First-principles data

With PBEsol, we obtain for Li8SiGeO8 (space group Amm2, No. 38) a computed Eg of 4.38 eV.
With PBE, we obtain for BaPt2Ni2As6 (space group C2/c, No. 15) a largest single-site spin moment (m_max) of 0.000 μB.
Calculations on NbSiP (space group P4/nmm) with PBEsol yield a bulk modulus B of 183 GPa.
With PBE, we obtain for grattarolaite (Fe3PO7) (space group R3m) (+1.2% biaxial strain in the (0001) plane) (remark: not the ground state) a net spin moment of 1.36 μB/atom.